Within TPSS, Ca4GeS5 (I4, no. 79) is found to have a ΔE_f of -1.86 eV/atom.
Si8Ge3C3Sn2 (Pm, no. 6) was studied in PBEsol, where its ΔE_f equals 0.36 eV/atom.
Ir2Cu2SO5 (Cm, no. 8) was studied in PBEsol, where its ΔE_f equals -0.58 eV/atom.
BaCu2Si (Pmmn) was studied in MACE-MPA-0 (machine-learned potential), where its ΔE_f equals -0.26 eV/atom.
InAu3Sn3 intermetallic (R-3, no. 148) was studied in LDA (remark: doubtful: it includes the strain energy of another functional's geometry), where its ΔE_f equals 0.01 eV/atom.
Within r2SCAN, Ca3Hg2AsP3 (Cm) is found to have a ΔE_f of -0.81 eV/atom.
Within PET-OMat-S (machine-learned potential), cadmium mercury zinc sulfide (Cd3Hg2Zn2S7) (R3m, no. 160) is found to have a ΔE_f of -0.52 eV/atom.
BaCaPdO3 (C2/c) was studied in vdW-DF-cx, where its ΔE_f equals -2.26 eV/atom.